Task: estimate the LAK on r2SCAN geometries result for an O atom (bonded to 1 In, 1 Ga and 1 Zn; 3.73 Å from the defect) at an O vacancy (charge 0; the missing O was bonded to 1 In and 3 Zn; nearest metals In at 1.5 Å, Zn at 2.0 Å, Zn at 2.1 Å, Zn at 2.2 Å and Ga at 3.9 Å) in amorphous InGaZnO4 (remark: such values missed their lab check; a learned potential made the glass).
Answer: ¹⁷O quadrupole coupling C_Q (eQV_zz/h) 3.23 MHz